Formula & Space group & System & measured & Functional & Remark & Result \\
\hline
LaCuGa$_{6}$ & P4/mmm, #123 & lattice parameters set to LaAgGa$_{6}$ values & - & r2SCAN & - & basal-plane ρ$_{e}$-ph at 300 K 18.52 uOhm cm; phonon contribution to the c-axis resistivity at 300 K 36.80 uOhm cm; electron-phonon interaction constant lambda 0.422; electronic mean free path at T = 300 K 9.811 nm \\
ZrTaNb & I4mm, #107 & lattice parameters set to TiTaNb values & - & r2SCAN & doubtful & basal-plane ρ$_{e}$-ph at 300 K 44.82 uOhm cm; phonon contribution to the c-axis resistivity at 300 K 64.35 uOhm cm; electron-phonon interaction constant lambda 1.783; electronic mean free path at T = 300 K 1.376 nm \\
Zr2VZn & P4/mmm & on the lattice of Ti2VZn & - & r2SCAN & - & basal-plane ρ$_{e}$-ph at 300 K 48.84 uOhm cm; phonon contribution to the c-axis resistivity at 300 K 82.22 uOhm cm; electron-phonon interaction constant lambda 1.389; electronic mean free path at T = 300 K 1.507 nm \\
Mo$_{3}$AsP$_{2}$ & P$\bar{6}$m2, #187 & lattice parameters set to Ta$_{3}$AsP$_{2}$ values & - & PBEsol & - & basal-plane ρ$_{e}$-ph at 300 K 19.79 uOhm cm; phonon contribution to the c-axis resistivity at 300 K 15.09 uOhm cm; electron-phonon interaction constant lambda 0.339; electronic mean free path at T = 300 K 6.759 nm \\
NbTiC2 & P4/mmm & on the lattice of ZrTiC2 & - & PBEsol & - & basal-plane ρ$_{e}$-ph at 300 K 25.85 uOhm cm; phonon contribution to the c-axis resistivity at 300 K 22.80 uOhm cm; electron-phonon interaction constant lambda 0.646; electronic mean free path at T = 300 K 4.270 nm \\
W2IrCo & I4/mmm & - & - & r2SCAN & - & basal-plane ρ$_{e}$-ph at 300 K 7.899 uOhm cm; phonon contribution to the c-axis resistivity at 300 K 8.793 uOhm cm; electron-phonon interaction constant lambda 0.324; electronic mean free path at T = 300 K 11.67 nm \\
Ca$_{2}$CuZn$_{3}$ & R$\bar{3}$m, #166 & - & - & r2SCAN & - & basal-plane ρ$_{e}$-ph at 300 K 15.47 uOhm cm; phonon contribution to the c-axis resistivity at 300 K 18.90 uOhm cm; electron-phonon interaction constant lambda 0.446; electronic mean free path at T = 300 K 7.417 nm \\
Ag$_{2}$CuZn & P4mm, #99 & lattice parameters set to Ir$_{2}$CuZn values & - & PBEsol & - & basal-plane ρ$_{e}$-ph at 300 K 2.886 uOhm cm; phonon contribution to the c-axis resistivity at 300 K 2.912 uOhm cm; electron-phonon interaction constant lambda 0.200; electronic mean free path at T = 300 K 28.14 nm \\
La2AsTe & P4/mmm & - & - & r2SCAN & - & basal-plane ρ$_{e}$-ph at 300 K 22.61 uOhm cm; phonon contribution to the c-axis resistivity at 300 K 24.53 uOhm cm; electron-phonon interaction constant lambda 0.257; electronic mean free path at T = 300 K 9.560 nm \\
Ti$_{2}$Ru$_{3}$IrAl$_{2}$ & I$\bar{4}$m2, #119 & - & - & r2SCAN & - & basal-plane ρ$_{e}$-ph at 300 K 18.76 uOhm cm; phonon contribution to the c-axis resistivity at 300 K 12.93 uOhm cm; electron-phonon interaction constant lambda 0.230; electronic mean free path at T = 300 K 9.723 nm \\
ScRh$_{2}$Ni & P4/mmm, #123 & - & - & r2SCAN & - & basal-plane ρ$_{e}$-ph at 300 K 16.48 uOhm cm; phonon contribution to the c-axis resistivity at 300 K 15.41 uOhm cm; electron-phonon interaction constant lambda 0.398; electronic mean free path at T = 300 K 4.963 nm \\
WC-type MoP & - & - & - & r2SCAN & - & basal-plane ρ$_{e}$-ph at 300 K 12.47 uOhm cm; phonon contribution to the c-axis resistivity at 300 K 9.163 uOhm cm; electron-phonon interaction constant lambda 0.280; electronic mean free path at T = 300 K 10.63 nm \\
MgAu$_{3}$ & I4/mmm, #139 & lattice parameters set to TiAu$_{3}$ values & - & PBEsol & - & basal-plane ρ$_{e}$-ph at 300 K 5.213 uOhm cm; phonon contribution to the c-axis resistivity at 300 K 4.485 uOhm cm; electron-phonon interaction constant lambda 0.285; electronic mean free path at T = 300 K 18.46 nm \\
NbW$_{4}$VC$_{6}$ & P$\bar{6}$m2, #187 & - & - & r2SCAN & - & basal-plane ρ$_{e}$-ph at 300 K 28.34 uOhm cm; electronic mean free path at T = 300 K 4.672 nm \\
rock-salt ZrN & - & uniaxial ε_[111] = +3%, ε$_{⊥}$ = 0 & unstrained ZrN (Fm-3m): electron–phonon coupling constant 0.67; unstrained ZrN (NaCl type, Fm-3m): resistivity 14 μΩ cm; unstrained ZrN (fcc, Fm-3m): resistivity 21 μΩ cm & PBEsol & - & basal-plane ρ$_{e}$-ph at 300 K 13.09 uOhm cm; phonon contribution to the c-axis resistivity at 300 K 13.44 uOhm cm; electron-phonon interaction constant lambda 0.733; electronic mean free path at T = 300 K 5.447 nm \\
Y$_{2}$Pt$_{2}$Te & P$\bar{6}$m2, #187 & lattice parameters set to Y$_{2}$Ni$_{2}$Te values & - & PBEsol & doubtful & basal-plane ρ$_{e}$-ph at 300 K 61.68 uOhm cm; phonon contribution to the c-axis resistivity at 300 K 101.1 uOhm cm; electron-phonon interaction constant lambda 0.146; electronic mean free path at T = 300 K 9.490 nm \\
1T-SiTe$_{2}$ & - & - & - & PBEsol & - & basal-plane ρ$_{e}$-ph at 300 K 46.34 uOhm cm; phonon contribution to the c-axis resistivity at 300 K 308.3 uOhm cm; electron-phonon interaction constant lambda 0.905; electronic mean free path at T = 300 K 3.365 nm \\
Y3Ga & P4/mmm & - & - & PBEsol & - & basal-plane ρ$_{e}$-ph at 300 K 68.31 uOhm cm; phonon contribution to the c-axis resistivity at 300 K 58.46 uOhm cm; electron-phonon interaction constant lambda 0.635; electronic mean free path at T = 300 K 2.421 nm \\
SrLaAg$_{2}$P$_{2}$ & P$\bar{3}$m1, #164 & - & - & r2SCAN & - & basal-plane ρ$_{e}$-ph at 300 K 58.10 uOhm cm; phonon contribution to the c-axis resistivity at 300 K 236.8 uOhm cm; electron-phonon interaction constant lambda 0.390; electronic mean free path at T = 300 K 4.247 nm \\
V2ZnCu & P4mm & on the lattice of V2AuCu & - & r2SCAN & - & basal-plane ρ$_{e}$-ph at 300 K 34.19 uOhm cm; phonon contribution to the c-axis resistivity at 300 K 127.5 uOhm cm; electron-phonon interaction constant lambda 1.043; electronic mean free path at T = 300 K 1.983 nm \\
HfCo2ZnGe2 & P-3m1 & - & - & r2SCAN & - & basal-plane ρ$_{e}$-ph at 300 K 47.02 uOhm cm; phonon contribution to the c-axis resistivity at 300 K 51.33 uOhm cm; electron-phonon interaction constant lambda 0.644; electronic mean free path at T = 300 K 3.030 nm \\
Mg$_{3}$Sc & P6$_{3}$/mmc, #194 & - & - & r2SCAN & - & basal-plane ρ$_{e}$-ph at 300 K 19.77 uOhm cm; phonon contribution to the c-axis resistivity at 300 K 20.91 uOhm cm; electron-phonon interaction constant lambda 0.307; electronic mean free path at T = 300 K 6.706 nm \\
La4SiGeS2 & I-4m2 & - & - & PBEsol & doubtful & basal-plane ρ$_{e}$-ph at 300 K 85.19 uOhm cm; phonon contribution to the c-axis resistivity at 300 K 91.08 uOhm cm; electron-phonon interaction constant lambda 0.160; electronic mean free path at T = 300 K 7.830 nm \\
Zr$_{2}$W$_{3}$N$_{5}$ & P$\bar{6}$m2, #187 & - & - & r2SCAN & - & basal-plane ρ$_{e}$-ph at 300 K 41.33 uOhm cm; phonon contribution to the c-axis resistivity at 300 K 157.1 uOhm cm; electron-phonon interaction constant lambda 0.425; electronic mean free path at T = 300 K 5.377 nm \\